Simulation summary

crystal	system	method	remark	mean lattice thermal conductivity at 300 K by the Boltzmann equation in a learned potential [W/(m K)]	lattice thermal conductivity in its best direction at 300 K by the Boltzmann equation in a learned potential [W/(m K)]	lattice thermal conductivity in its worst direction at 300 K by the Boltzmann equation in a learned potential [W/(m K)]	ratio of the best direction's lattice thermal conductivity to the worst's at 300 K by the Boltzmann equation in a learned potential	mean lattice thermal conductivity with one isotope of each element at 300 K by the Boltzmann equation in a learned potential [W/(m K)]	lattice thermal conductivity along a at 300 K by the Boltzmann equation in a learned potential [W/(m K)]
alpha-manganese(II) molybdate	temperature: 300	Boltzmann equation in PET-OMat, on a structure that the potential relaxed and DFT didn't	without scattering by spins	1.31	1.40	1.21	1.16	1.32	1.34